According to PET-MAD (a learned potential), a Σ13(320) grain boundary in Cu with S for its roomy atom and S for its tight atom, in a 2-fold cell has a segregation energy normalized by the number of defects of -0.287 eV and a volume expansion per unit boundary area of 0.943 Å.
According to r2SCAN meta-GGA, the As_Si point defect with 1 Ti, 2 Ge and 2 Si neighbours in amorphous Ti0.50(Si,Ge)0.50 at its contact with the Si0.5Ge0.5 substrate (site 2 of sample 15) has a ΔV on dopant incorporation of 2.92 Å3, an energy left over after taking out the dopant atom of 0.00053 eV and an absolute residual ΔV after dopant removal of 0.53 Å3.
At the PET-MAD (a learned potential, unrelaxed) level, C for Ge in the film (site 1, with 2 Ni and 3 Ge as neighbours) at a contact of amorphous Ni0.50Ge0.50 on Ge, sample 4 shows a segregation energy relative to the bulk of 0.225 eV.
At the r2SCAN meta-GGA level, a Σ13(510) Mo grain boundary with C at interstitial site 1 shows a segregation energy normalized by the number of defects of -2.39 eV, a grain boundary energy per unit area of 0.442 J/m², a volume expansion per unit boundary area of 0.334 Å and a specific grain boundary resistance of 0.8557 fΩ m².
At the PET-MAD (a learned potential) level, atomic oxygen on the Be monolayer supported on Ru(0001) shows an adsorption energy of oxygen at a coverage of 1/4 ML of -6.20 eV, an E_ads(O) from 1/4 to 1/2 ML of -6.53 eV, a differential O adsorption energy from 1/2 to 1 ML of -6.89 eV and a ν(O–surface) at 1/4 ML coverage of 371 cm^-1.
At the HSE06 + spin-orbit coupling level, the Sb impurity with 3 titanium and 6 silicon neighbours in a cavity of the amorphous Ti0.50Si0.50 overlayer contacting the Si substrate (site 2 of wide sample 7) shows a segregation energy relative to the bulk of -0.619 eV and a ΦBn shift of 0.0552 eV.
At the PET-MAD (a learned potential) level, Se hopping along Al(for Si⁴⁺)-O-Si⁴⁺ in amorphous SiO2, model B (across 2: Si-O-Si 117°) shows a reaction energy ΔE for the diffusion step of 1.26 eV and a migration energy barrier of 1.41 eV.
According to PET-MAD (a learned potential, unrelaxed), a substitutional selenium dopant at the amorphous-Ti0.50Si0.50-on-Si contact (wide sample 4, atomic layer 1, Si site 8, neighbouring atoms: 4 Ti and 2 Si) has a segregation energy relative to the bulk of -1.66 eV.
At the HSE06 hybrid DFT level, Be migration in charge state +1 along the Si⁰–Si²⁺–O path at the Si(001)/SiO2 interface (model A, entry 30, Si–Si bond length 2.39 Å, Si–O–Si bond angle 141°) shows a reaction energy ΔE for the diffusion step of -0.648 eV and a migration energy barrier of 0.245 eV.
According to PET-MAD (a learned potential), Se migration along Si²⁺-O-Si⁴⁺ at the Si(001)/SiO2 interface (model A, across site 29, Si-O-Si angle 171°) has a formation energy with the atom's chemical potential taken in crystalline Si of 2.38 eV and a migration energy barrier of 0.369 eV.
According to PET-MAD (a learned potential), the Ir Σ11(113) grain boundary with B at interstitial site 1 has a segregation energy normalized by the number of defects of -0.938 eV, a grain boundary energy per unit area of -0.767 J/m² and a volume expansion per unit boundary area of 0.472 Å.
At the PET-MAD (a learned potential) level, a Σ13(510) copper grain boundary in its second structural variant shows a grain boundary energy per unit area of 1.04 J/m² and a volume expansion per unit boundary area of 0.318 Å.
At the r2SCAN (VASP, relaxed) level, substitutional C on Si site 2 (3 Ti and 2 Si neighbors) in the film of the amorphous Ti0.33Si0.67/Si contact (sample 3) shows a segregation energy relative to the bulk of -1.02 eV, a ΦBn shift of -0.0357 eV and a ΔV on dopant incorporation of -2.94 Å3.
According to a tunnelling model on r2SCAN (VASP, relaxed, force limit: 0.01, spin orbit: False), a substitutional tin impurity at the amorphous-Ti0.50Si0.50-on-Si contact (sample 9, atomic plane 2, Si site 4, first shell of 2 Ti and 4 Si) has a log₁₀ of contact resistivity ρc in Ω-cm² of -9.26.
At the HSE06 hybrid DFT level, platinum diffusion via O–Si⁴⁺–O around site 18 in model G of the -0.1%-strained SiO2/Si(110) interface (∠Si–O–Si = 137° and 153°) shows a formation energy with the atom's chemical potential taken in crystalline Si of 2.24 eV, a reaction energy ΔE for the diffusion step of 1.48 eV and a migration energy barrier of 2.86 eV.
According to kinetic Monte Carlo on BEEF-vdW (Quantum ESPRESSO), O_ads on Pt(111) covered with one monolayer of Ru and then dosed with 30 L of O2 at 400 K has an atomic oxygen coverage Θ of 0.71 ML.